Computed values

| Crystal | Method | Remark | E_m of the Ru–vacancy complex on Rh sites, ∥ [33-2] [eV] |
|---|---|---|---|
| Ru diffusion along the Σ11 [1-10] symmetric tilt boundary with a (113) boundary plane in fcc Rh | DFT-PBEsol | the same calculation in r2SCAN missed its lab check; not relaxed in its magnetic state | 2.16 |